Simulation summary

Within r2SCAN+rVV10, RuCp2 adsorbed on hydroxylated bixbyite Y2O3(111), with 3.1 bridging OH per nm² (coverage 0.52 per nm², intact) is found to have a length of the shortest adsorbate-to-surface H-Y bond of 2.65 Å and a largest Ru-C bond length change upon adsorption of 0.023 Å.